First-principles data

orthorhombic AlAgNa₂As₂ (Ibam) | r2SCAN shifted to the HSE06 gap | calculated energy difference ΔE (absorption onset minus band gap) 0.25 eV | direct absorption onset at α = 10 μm⁻¹ 2.30 eV | direct absorption coefficient at 589 nm 4.9 per μm | theoretical maximum power conversion efficiency of a 0.5 μm thick solar cell from direct absorption 26.2 %
orthorhombic GePTe (Pnna) | r2SCAN+rVV10 | CBM effective mass 0.68 mₑ
triclinic C₁₆H₁₂Cl₃NO₃ (P1̄) | hybrid DFT (HSE06) | calculated minimum direct band gap 3.81 eV | calculated E_gap with SO coupling 3.79 eV
tetragonal GaMn₂CrC (P4/mmm) | DFT (r2SCAN) | average Bader volume of Cr 11.1 Å3 | average Bader volume of Mn 11.2 Å3 | average Bader volume of Ga 17.2 Å3 | average Bader volume of C 10.1 Å3
orthorhombic CoVNb (Imma) | DFT (r2SCAN) | formation energy -0.11 eV atom⁻¹
tetragonal IrMnTi₂ (P4/mmm), 193Ir Mössbauer spectroscopy | DFT (r2SCAN) | Ir IS vs. Ir metal 1.96 mm/s
hexagonal Ca₁₀V₃O₂₄P₃F₂ (P6̄) | DFT (r2SCAN) | average volume per atom 13.0 Å3/atom
triclinic NaMnC₂O₆ (P1̄) | r2SCAN+U | site-averaged Mn spin moment (incl. induced contributions) 4 μB